DFT results

Hf2Mn2Al [P4/mbm]
functional: DFT (r2SCAN)
states at the Fermi level per eV per atom of its element (Hf 5d): 0.74
states at the Fermi level per eV per atom of its element (Mn 3d): 0.45
states at the Fermi level per eV per atom of its element (Al 3p): 0.29

GaKAs2O7 [P-1]
functional: DFT (r2SCAN)
gap slope with pressure: 66.5 meV/GPa
computed gap slope with log volume: -3.35 eV
computed least direct gap slope with log volume: -3.54 eV
hydrostatic bulk modulus: 50.4 GPa

Ca2TiPt4Ga3 [P-4m2]
functional: DFT (r2SCAN)
sizes of spin moments (with spin-orbit coupling, Ti): 0.20 μB

ZrTiRh2 [Cmcm]
functional: DFT (r2SCAN)
plasma frequency: 3.30 eV
rms Fermi velocity: 3.72 ×10⁵ m/s
resistivity times mean free path: 18.6 ×10⁻¹⁶ Ω m²
lowest plasma frequency: 1.93 eV
highest plasma frequency: 4.34 eV
resistivity times mean free path along best axis: 10.8 ×10⁻¹⁶ Ω m²